DFT results

* transition state of the gas-phase oxygen transfer IrCl(CO)₂ + N₂O → IrOCl(CO)₂ + N₂, triplet path: ωB97X-D3(BJ) length of the N-O bond being cleaved 1.59 Å, Mayer bond order of the breaking N–O bond 0.68, incipient Ir–O bond distance 2.15 Å, Mayer bond order of the forming Ir-O bond 0.56